Computed values

According to DFT (PBE), KYS2 (R-3m) (+1.5% axial strain in the [1-100] direction) has a static k value of 12.6.

According to DFT-LDA, NaBiF4 (R-3m) has a formation enthalpy of -2.71 eV per atom.

According to DFT-LDA, L10 NiCu (+1.5% equibiaxial strain in (100)) (remark: doubtful) has a density of states N(E) averaged over approximately E_F ± 0.2 eV of 1.077 states/eV per atom.

According to PBEsol+D3, MgIn2S2Se2 (C2) has a calculated E_gap of 1.48 eV.